* alpha-Al2O3 (R-3c), Ca on Al's site next to F on O's site, charge +1, spin 1/2, about C1 symmetry, nucleus: O with 3 Al at 1.86 to 1.95 Å, 1 O at 2.12 Å and 1 Ca at 2.13 Å, 2.12 Å from the atom with the most spin: r²SCAN on HSE06 geometries ¹⁷O CQ -5.85 MHz, N↑ − N↓ in the atom's Voronoi cell 0.403 electrons
* monoclinic hafnium(IV) oxide (P21/c), (Nb_Hf–Y_Hf) defect complex, charge -1, spin 1/2, about C1 symmetry, nucleus: O with 1 Hf at 2.01 Å, 1 Nb at 2.02 Å and 1 Y at 2.27 Å, 2.02 Å from the atom with the most spin: r²SCAN on HSE06 geometries ¹⁷O CQ -1.79 MHz, N↑ − N↓ in the atom's Voronoi cell 0.040 electrons